{"compound": "tetragonal Al2 B1 Fe2 Y1", "space_group": "P4/mmm", "method": "r2SCAN meta-GGA", "volume-normalized absorption cross section of a small nanosphere in water (400–700 nm) [μm²/μm³]": 18, "volume-normalized absorption cross section of a small nanosphere in water (700–1350 nm) [μm²/μm³]": 7.3}
{"compound": "monoclinic Al5 Si1", "space_group": "Cm", "method": "r2SCAN meta-GGA", "volume-normalized absorption cross section of a small nanosphere in water (400–700 nm) [μm²/μm³]": 1.8, "volume-normalized absorption cross section of a small nanosphere in water (700–1350 nm) [μm²/μm³]": 0.52}
{"compound": "tetragonal B2 Cr2 Ti1", "space_group": "I4/mmm", "method": "r2SCAN meta-GGA", "volume-normalized absorption cross section of a small nanosphere in water (400–700 nm) [μm²/μm³]": 10, "volume-normalized absorption cross section of a small nanosphere in water (700–1350 nm) [μm²/μm³]": 4.2}
{"compound": "tetragonal Cr1 Pt2 Ru1", "space_group": "P4/mmm", "method": "r2SCAN meta-GGA", "volume-normalized absorption cross section of a small nanosphere in water (400–700 nm) [μm²/μm³]": 8.2, "volume-normalized absorption cross section of a small nanosphere in water (700–1350 nm) [μm²/μm³]": 3.4}
{"compound": "monoclinic Ca3 Pd2 Sr2", "space_group": "C2/m", "method": "r2SCAN meta-GGA", "volume-normalized absorption cross section of a small nanosphere in water (400–700 nm) [μm²/μm³]": 45, "volume-normalized absorption cross section of a small nanosphere in water (700–1350 nm) [μm²/μm³]": 6.0}
{"compound": "orthorhombic C4 Te1 Y6", "space_group": "Cmcm", "method": "r2SCAN meta-GGA", "volume-normalized absorption cross section of a small nanosphere in water (400–700 nm) [μm²/μm³]": 15, "volume-normalized absorption cross section of a small nanosphere in water (700–1350 nm) [μm²/μm³]": 6.5}
{"compound": "La3Pd2Pt", "space_group": "Cmmm", "method": "r2SCAN meta-GGA", "volume-normalized absorption cross section of a small nanosphere in water (400–700 nm) [μm²/μm³]": 18, "volume-normalized absorption cross section of a small nanosphere in water (700–1350 nm) [μm²/μm³]": 9.9}
{"compound": "hexagonal Al6 La1 Pd4", "space_group": "P-6m2", "method": "r2SCAN meta-GGA", "volume-normalized absorption cross section of a small nanosphere in water (400–700 nm) [μm²/μm³]": 21, "volume-normalized absorption cross section of a small nanosphere in water (700–1350 nm) [μm²/μm³]": 4.6}
{"compound": "Fe2CoPdN", "space_group": "P4/mmm", "method": "r2SCAN meta-GGA", "volume-normalized absorption cross section of a small nanosphere in water (400–700 nm) [μm²/μm³]": 14, "volume-normalized absorption cross section of a small nanosphere in water (700–1350 nm) [μm²/μm³]": 4.7}
{"compound": "cubic Mo2 Nb1 W1", "space_group": "Fm-3m", "method": "r2SCAN meta-GGA", "volume-normalized absorption cross section of a small nanosphere in water (400–700 nm) [μm²/μm³]": 11, "volume-normalized absorption cross section of a small nanosphere in water (700–1350 nm) [μm²/μm³]": 3.8}
{"compound": "tetragonal Ca1 Ni2 Zn4", "space_group": "I4/mmm", "method": "r2SCAN meta-GGA", "volume-normalized absorption cross section of a small nanosphere in water (400–700 nm) [μm²/μm³]": 18, "volume-normalized absorption cross section of a small nanosphere in water (700–1350 nm) [μm²/μm³]": 6.2}
{"compound": "orthorhombic Bi2 Pt1 Sr1", "space_group": "Cmmm", "method": "r2SCAN+rVV10", "volume-normalized absorption cross section of a small nanosphere in water (400–700 nm) [μm²/μm³]": 19, "volume-normalized absorption cross section of a small nanosphere in water (700–1350 nm) [μm²/μm³]": 5.4}